Calculated properties

Task: estimate the r2SCAN result for a free-standing 3.06 nm thick (110) film of Au (space group Fm-3m) (21 atomic layers, 300 K, current along [001]) (remark: not checked against measurements).
Answer: ballistic Landauer conductance per width 29.6 G₀/nm, specific ballistic conductance Gb/A 0.747 ×10¹⁵ S/m², ballistic G/A as a fraction of the bulk value 0.862 and conductivity ratio σ/σ_bulk assuming equal, constant relaxation times 0.747

Q: What does RPBE on rescaled r2SCAN geometries give for an isolated 1.24 nm thick (100) slab of CoSi2 (cobalt disilicide) (space group Fm-3m) (9 atomic planes, Si termination on each side, ordered Cl adsorption on the top surface at 7.1 atoms nm⁻², [001] transport at 300 K) (remark: not checked against measurements)?
A: The ballistic Landauer conductance per width is 12.2 G₀/nm, the specific ballistic conductance Gb/A is 0.751 ×10¹⁵ S/m², the ballistic G/A as a fraction of the bulk value is 0.954, the conductivity ratio σ/σ_bulk assuming equal, constant relaxation times is 0.730 and the ballistic conductance relative to the clean film along the same crystal direction is 0.819.